Simulation summary

Q: What does r2SCAN ΔSCF on r2SCAN+rVV10 geometries give for an F atom (bonded to Al; accepting 2 H bonds from O) of intact adsorbed AlMe2F on hydroxylated α-Al2O3 (0001) facet with bridge-bonded OH at a surface concentration of 15.3/nm² (adsorbed at a surface density of 0.73 × 10¹⁴ per cm²) (remark: its lab check passed, but had no case like this)?
A: The F 1s binding energy (referenced to the vacuum level of the adsorbate-free surface, calibrated to one measured line) is 689.38 eV.